Calculations on Nb16O24F (space group P-1) (no spin) with r2SCAN meta-GGA yield a volume of 11 Å³ per atom.
With DD-RSH-CAM with spin-orbit coupling, we obtain for monoclinic AlNbO4 (space group C2/m) a calculated band gap of 6.6 eV.
With r2SCAN meta-GGA, we obtain for interstitial H (H_i) in nickel rhodium zinc boride (NiRh18Zn10B8) (space group P4/mbm) a binding energy of one added H atom of -0.02 eV, a volume that one added H atom takes up of 3.4 Å³ and a change of the cell's net moment with one H atom added of -0.39 μB.
With r2SCAN meta-GGA, we obtain for the (33-1) surface plane of PbCd11(CN2)12 (space group C2/m) a surface energy of 0.4 J/m².